{"formula": "La3Nb2N6", "sg": "I4/mmm, tetragonal", "xc": "DFT (r2SCAN)", "formation energy [eV atom⁻¹]": -1.6}
{"formula": "Ca16CrSi7O32", "sg": "P1, triclinic", "xc": "DFT (r2SCAN)", "formation energy [eV atom⁻¹]": -3.2}
{"formula": "CdSiN2", "sg": "Pmc21, orthorhombic", "xc": "DFT (r2SCAN)", "formation energy [eV atom⁻¹]": -0.6}
{"formula": "LiReO2F4", "sg": "P-421m, tetragonal", "xc": "r²SCAN+rVV10", "formation energy [eV atom⁻¹]": -2.5}
{"formula": "Ca5SiO4(PO4)2", "sg": "P212121, orthorhombic", "xc": "DFT (r2SCAN)", "formation energy [eV atom⁻¹]": -3.2}
{"formula": "Ba3Ti4O9", "sg": "C2", "xc": "r²SCAN+U", "formation energy [eV atom⁻¹]": -3.1}
{"formula": "Hf5MnZn4", "sg": "P4/mmm, tetragonal", "xc": "DFT (r2SCAN)", "formation energy [eV atom⁻¹]": -0.2}
{"formula": "YSc3O6", "sg": "Ia-3, cubic", "xc": "hybrid DFT (HSE06)", "formation energy [eV atom⁻¹]": -3.7}
{"formula": "Ba3Mo2O9", "sg": "R-3c, rhombohedral", "xc": "hybrid DFT (HSE06)", "formation energy [eV atom⁻¹]": -2.6}
{"formula": "Gd4C2I5", "sg": "Immm, orthorhombic", "xc": "DFT (r2SCAN)", "formation energy [eV atom⁻¹]": -1.2}
{"formula": "CdAsP", "sg": "I212121, orthorhombic", "xc": "r²SCAN+rVV10", "formation energy [eV atom⁻¹]": -0.1}
{"formula": "Mg4Ti2C", "sg": "P-3m1", "case": "no spin", "xc": "DFT (r2SCAN)", "formation energy [eV atom⁻¹]": -0.3}
{"formula": "PbSnS2", "sg": "Pmc21, orthorhombic", "xc": "HSE06+D3", "formation energy [eV atom⁻¹]": -0.6}
{"formula": "Ta3TeI7", "sg": "P63mc, hexagonal", "xc": "HSE06+D3", "formation energy [eV atom⁻¹]": -0.5}
{"formula": "Lu7Nb8CrC16", "sg": "P-1", "xc": "DFT (PBEsol)", "formation energy [eV atom⁻¹]": -0.5}
{"formula": "TbTiSi", "sg": "P4/nmm, tetragonal", "xc": "DFT (PBEsol)", "formation energy [eV atom⁻¹]": -0.7}
{"formula": "SrBrCl", "sg": "Pnma", "xc": "DFT (r2SCAN)", "formation energy [eV atom⁻¹]": -2.7}
{"formula": "TiSn2O6", "sg": "P42/mnm, tetragonal", "xc": "DFT (r2SCAN)", "formation energy [eV atom⁻¹]": -2.3}
{"formula": "La3AuN", "sg": "Pnma, orthorhombic", "xc": "r²SCAN+rVV10", "formation energy [eV atom⁻¹]": -1.0}
{"formula": "LaNiGe2", "sg": "Cmcm, orthorhombic", "xc": "DFT (r2SCAN)", "formation energy [eV atom⁻¹]": -0.8}
{"formula": "NiRh2O4", "sg": "I41/amd", "xc": "DFT (r2SCAN)", "formation energy [eV atom⁻¹]": -0.9}
{"formula": "Y3MoO7", "sg": "C2221, orthorhombic", "xc": "r²SCAN+U", "formation energy [eV atom⁻¹]": -3.4}
{"formula": "ZrAgZn", "sg": "P4/nmm, tetragonal", "xc": "DFT (r2SCAN)", "formation energy [eV atom⁻¹]": -0.1}
{"formula": "Hf3Co2Au3", "sg": "P-62m, hexagonal", "xc": "DFT (r2SCAN)", "formation energy [eV atom⁻¹]": -0.5}